Within HSE06, on the structure from r2SCAN+U, of the electrons alone, at long wavelengths, TiVO4 [Cmmm] is found to have a refractive index (RI) of 2.612 and a double refraction of 0.127.